Calculated properties

P adatom overlayer on Mo(110), in-plane cell area 1.12 nm² by rev-vdW-DF2 (remark: at best metastable in rev-vdW-DF2; a forced packing, past saturation) → E_form per adsorbate (mean, 17.8 nm⁻², reference states PH3(g), H2(g)) -0.96 eV
layer of Cl adatoms on NiSi(010) with Ni/Si termination (lattice constants b < a < c), in-plane cell area 1.16 nm² by optB88-vdW//rev-vdW-DF2 (remark: not checked against measurements; at best metastable in rev-vdW-DF2) → E_f per adsorbate at 13.9 nm⁻² (average, referenced to Cl2(g)) -1.09 eV
Cl/MoSi2(10-11) (atomic adlayer, Si-terminated hexagonal-phase substrate), in-plane cell area 1.07 nm² by RPBE//rev-vdW-DF2 (remark: not checked against measurements; the surface itself rearranges; at best metastable in rev-vdW-DF2; may be far too high, as forms that rebuild the surface were set aside) → E_f per adsorbate at 13.1 nm⁻² (average, referenced to Cl2(g)) -0.94 eV
copper (111) surface with adsorbed HCOO, in-plane cell area 0.9 nm² by r²SCAN+rVV10//rev-vdW-DF2 → adlayer energy of formation normalized per adsorbate, 7.8 adsorbates per nm², reference gases H2O, CH4 and H2 1.48 eV, adlayer energy of formation normalized per adsorbate, 8.9 adsorbates per nm², reference gases H2O, CH4 and H2 1.71 eV, adlayer energy of formation normalized per adsorbate, 10.0 adsorbates per nm², reference gases H2O, CH4 and H2 1.92 eV
adlayer of Cp on Si-terminated C54-TiSi2(111), in-plane cell area 1.82 nm² by rev-vdW-DF2 (remark: not checked against measurements; a forced packing, past saturation) → E_form per adsorbate (mean, 6.6 nm⁻², reference states CH4(g), H2(g)) 6.93 eV
NH-covered Al/Ni-terminated NiAl(110), in-plane cell area 0.94 nm² by optB88-vdW//rev-vdW-DF2 (remark: not checked against measurements; lies above a mixture of thinner and denser layers in rev-vdW-DF2) → E_form per adsorbate (mean, 4.3 nm⁻², reference states NH3(g), H2(g)) -0.52 eV
(CH3)3CN adlayer/ε-TaN(10-11) (N-terminated), in-plane cell area 1.96 nm² by r²SCAN+rVV10//rev-vdW-DF2 (remark: not checked against measurements; a forced packing, past saturation) → adlayer energy of formation normalized per adsorbate, 4.1 adsorbates per nm², reference gases CH4, NH3 and H2 1.76 eV
adlayer of RuCp on Ru(10-15), in-plane cell area 1.69 nm² by RPBE//rev-vdW-DF2 (remark: not checked against measurements) → ΔE_f per adsorbate at 0.6 nm^-2 vs. Ru(s), CH4(g), H2(g), mean 5.29 eV, ΔE_f per adsorbate at 1.2 nm^-2 vs. Ru(s), CH4(g), H2(g), mean 5.41 eV, ΔE_f per adsorbate at 1.8 nm^-2 vs. Ru(s), CH4(g), H2(g), mean 5.52 eV, ΔE_f per adsorbate at 2.4 nm^-2 vs. Ru(s), CH4(g), H2(g), mean 5.61 eV, ΔE_f per adsorbate at 3.0 nm^-2 vs. Ru(s), CH4(g), H2(g), mean 6.08 eV, ΔE_f per adsorbate at 3.5 nm^-2 vs. Ru(s), CH4(g), H2(g), mean 6.36 eV